Calculated properties

1. RbYbO₂ (rubidium ytterbium oxide) (#166): SCAN+rVV10 (remark: 4f levels left out) theoretical lowest direct bandgap 4.311 eV
2. ZrTeSe4 (C2/m), -3% biaxial strain in the (100) plane: r²SCAN+D3(BJ) electron effective mass 0.49 mₑ
3. Co₃PO₈ (#166), under 20 GPa pressure: DFT (r2SCAN) density of states within about 0.4 eV of the Fermi energy 0.519 states/eV per atom, spin polarization around the Fermi energy -82.67 %, largest on-site spin moment 0.485 μ_B
4. Nb-Cr-Os-Ru compound Nb₆CrOsRu₄ (#71): DFT (PBEsol) density of states within about 0.4 eV of the Fermi energy 0.943 states/eV per atom